First-principles data

crystal, space group, case, theory, remark, result
bixbyite In₂O₃, Ia3̄, "hydrogen–oxygen complex (Hᵢ–Oᵢ), N↑ − N↓ equivalent to 1 μB at q = +2 and 0 μB at q = +1, higher-lying local minimum at q = +1", hybrid DFT (HSE06), the pair isn't bound at some charges; the host also self-traps holes; such energies were too low in their lab check, "E_opt (vertical), hole photoionization to the valence band from charge +2 2.22 eV"
β-Si₃N₄(0001) with NH₂ and NH coverages of 6.0 and 6.0 nm⁻², -, "band of the symmetric N-H stretch of weakly hydrogen-bonded NH2 bonded to Si (2 modes per cell) at the reacting site after the step N-H* + HfI4 → N-HfI3* + HI, supercell cross-section 1.5 nm²", r2SCAN+rVV10, such values missed their lab check in r2SCAN+rVV10; the product may have lower forms, intensity-weighted mean harmonic frequency 3459 cm^-1; harmonic vibrational frequency upon H-to-D isotopic substitution 2508 cm^-1
surface reaction Rh(acac)(CO)₂* -> Rh(CO)₂* + acac* on the (211) surface of Rh precovered with 7.3 CO per nm², -, "1.78 nm² cell, acac: acetylacetonate", harmonic transition-state theory on RPBE//rev-vdW-DF2, "may be too fast, as any rise to the separated fragments isn't counted; the reactant is unbound in this method, so this means little", log10 of the forward rate constant in s⁻¹ at 200 °C 10.3; log10 of the forward rate constant in s⁻¹ at 300 °C 10.8; log10 of the forward rate constant in s⁻¹ at 400 °C 11.2
"Ge(100)-(2×1), with one SH and one H on each dimer, and every SH on the same side of the row", -, "surface S atom (bonded to H and Ge, and to In of the adsorbate; 0.2 Å below the adsorbate-free surface's top heavy atom) beside the adsorbed product of the step S-H* + InMe3 → S-InMe2* + CH4, coverage 0.78 per nm²", HSE06 ΔSCF on r2SCAN+rVV10 geometries, "its lab check passed, but had no case like this; the product may have lower forms", binding energy E_b of the sulfur 2p3/2 level with respect to the vacuum level of the surface without adsorbates (calibrated to one measured line) 167.87 eV
cubic Y₂O₃, Ia3̄, "calcium atom occupying an yttrium lattice site (CaY), charge 0, spin 1/2, on the Y site with 6 O at a mean 2.28 Å, about C1 symmetry, nucleus: Y with 6 O at 2.22 to 2.31 Å, 2.3 Å from the atom with the most spin", r2SCAN on HSE06 geometries, "a lower, rearranged state exists", ∫(ρ↑ − ρ↓) dV over the atom's Voronoi cell -0.011 electrons
interstitial H in amorphous In-Al-Zn oxide (In:Al:Zn = 3:1:2), -, mean over sites, HSE06 + transition-state theory with r2SCAN prefactors, a learned potential made the glass; not checked against measurements; in r2SCAN it would probably ionise first at some sites; a larger cell would probably lower r2SCAN's barrier at most sites, "common logarithm of the jump frequency in s⁻¹, lowest-barrier step from H on a metal to a hydroxyl group, charge -1, 100 °C -1.0; common logarithm of the jump frequency in s⁻¹, lowest-barrier step from H on a metal to a hydroxyl group, charge -1, 250 °C 3.1; common logarithm of the jump frequency in s⁻¹, lowest-barrier step from H on a metal to a hydroxyl group, charge -1, 400 °C 5.4"
"free-standing (101̄1) film of hexagonal La₂O₃, space group P-3m1, 6 cation layers thick", -, "2×1 slab with H₂O adsorbed on both sides, 5 per 55 Å² on each, indexed to a 3.9 × 3.9 × 6.1 Å cell", r2SCAN+rVV10, not checked against measurements, mean bond length of surface oxygen with 4 cation neighbours 2.44 angstrom; Bader partial charge averaged over surface oxygen atoms bridging 4 cations -1.36 e; average M–OH bond length for surface OH coordinated to 1 cation 2.55 angstrom; net Bader charge averaged over surface OH units each bonded to 1 metal ion -0.73 e; average metal–OH bond length of surface μ_2-OH 2.53 angstrom; ⟨q_Bader⟩ of μ_2-OH at the surface -0.76 e
metathesis reaction ReF₆ + AlH₃ → ReHF₅ + AlH₂F in the gas phase, -, -, PW6B95-D3(BJ)//ωB97X-D3(BJ), not checked against measurements; strong spin-orbit coupling is left out, enthalpy change from reactants to products at 298 K -102.0 kJ/mol
4H-SiC, -, "boron–germanium complex (BC–GeSi), 4H polytype, charge +1, spin 1, on the hexagonal site of Si and the quasi-cubic site of C, about C1 symmetry, nucleus: Si with 3 C at 1.88 to 1.89 Å and 1 B at 1.93 Å, 1.93 Å from the atom with the most spin", PBEsol on HSE06 geometries, the ground state is unsure, ∫(ρ↑ − ρ↓) dV over the atom's Voronoi cell 0.009 electrons
pristine NiSi(010) in the Pnma setting with b as the smallest lattice parameter, -, "surface Si atom (bonded to 4 Ni and Si, and to O of the adsorbate; level with the adsorbate-free surface's top heavy atom) beside intact adsorbed SiMe3(OH), surface coverage 0.89 nm⁻²", PBEsol ΔSCF on r2SCAN+rVV10 geometries, "its lab check passed, but had no case like this; the thin slab distorts; the surface is metastable, as it has a lower form", "E_B(Si 2p3/2) (E_F = 0, calibrated to one experimental line) 100.21 eV; Si 2p3/2 BE shift from the substrate signal 0.45 eV"
entrance-channel complex of the gas-phase MoBr₄ + SiHCl₃ → Mo(SiCl₃)Br₃ + HBr silylation, -, multiplicity = 3, ωB97M-V//ωB97X-D3(BJ), not checked against measurements, "H(298 K) − ΣH(free reactants, 298 K) -8.8 kJ/mol"
amorphous SrTiO3, -, "reaction Ti-O + NH3 → Ti-NH2 + H-O of one molecule with one Ti-O bond, at one 1.92 Å bond picked as typical, with the attacked Ti bonded to 5 O, and the leaving O to 3 Ti and 2 Sr at angles of 84°, 92°, 102° and 114° to the bond", PBE0-D3(BJ) on r2SCAN+rVV10 geometries, "barely checked against measurements; a learned potential made the glass; other bonds change too; probably about 0.2 eV too low, to judge by coupled cluster on molecules; the search is unsure in glasses with a metal; includes the molecule's move from another atom, where it may react more easily; the attacked bond doesn't fully break", ΔE‡ relative to the molecule's lowest minimum beside the bond 1.13 eV
monoclinic HfO2, P21/c, "Ti on Hf's site next to Zr on Hf's site, charge +1, spin 1/2, about C1 symmetry, nucleus: O with 1 Ti at 1.88 Å and 2 Hf at 2.16 to 2.21 Å, 2.59 Å from the atom with the most spin", r2SCAN on HSE06 geometries, in a test radical the isotropic part was over 25% off the all-electron value, ¹⁷O isotropic hyperfine coupling constant -19.2 MHz; ¹⁷O dipolar hyperfine coupling T (A∥ = a_iso + 2T) -17.8 MHz
Ir(hfac)(CO)₂* → Ir(hfac)(CO)* + CO* on Ir(211) + 4.4 Al/nm², -, "1.82 nm² cell, hfac: hexafluoroacetylacetonate", harmonic transition-state theory on r2SCAN+rVV10//rev-vdW-DF2, "the same calculation in rev-vdW-DF2 missed its lab check on clean surfaces' barriers; may be too fast, as any rise to the separated fragments isn't counted", log10 of the probability of reaction per surface impingement from the gas at 300 °C 0.0
BiRh(O₂CCF₃)₄ in the solid state, -, "molecular crystal (Pna21, 4 f.u. per primitive cell)", r2SCAN+rVV10//rev-vdW-DF2, the same calculation in rev-vdW-DF2 missed its lab check on differences between like compounds, "ΔE_sub (static, no vibrations) 178.5 kJ/mol; molar enthalpy of sublimation at T = 298 K, taken as the electronic sublimation energy minus 2RT 173.5 kJ/mol"
interstitial H near the interface of monoclinic ZrO2(001) on amorphous SiO2, -, "0.4 Å into the amorphous SiO2 from interface 1, bonded to 1 O at charge +1, bonded to 2 Zr at charge -1", hybrid DFT (HSE06), "one site in one model; the H stays a proton, with its electrons on the stack's own atoms; its depth differs with its charge; this method missed its lab check", effective U for charge state 0 -1.53 eV